{"compound": "a-InGaZnO4 (cooling rate 270 K/ps)", "system": "O atom (neighbours Ga at 1.77 Å (which has 4 O), Ga at 1.86 Å (4 O), In at 2.10 Å (5 O); 3.3 Å from the defect) at an O vacancy (charge +2; the missing O was bonded to 1 In and 2 Ga; nearest metals Ga at 2.1 Å, In at 2.2 Å, Ga at 2.4 Å, Zn at 3.0 Å and Ga at 3.0 Å)", "method": "HSE06 ΔSCF on r2SCAN geometries", "remark": "not checked against measurements; a learned potential made the glass; includes a lasting rearrangement of the glass; without the cell's charged background, about 0.2 eV higher per unit of positive charge", "ΔBE(O 1s) relative to the O mean in the defect-free film [eV]": 1.22}